DFT results

| crystal | system | theory | Wiberg bond order from V to the ligand's phenolic O | lowest Wiberg bond order from V to water | highest Wiberg bond order from V to water |
|---|---|---|---|---|---|
| [V(C6H4O2)(H2O)4]+ in water | octahedral, triplet, ligand bound by 2 phenolic O; ligand, in any protonation state: catecholate | ωB97M-V/SMD//B3LYP-D4 with no outer waters | 0.64 | 0.27 | 0.33 |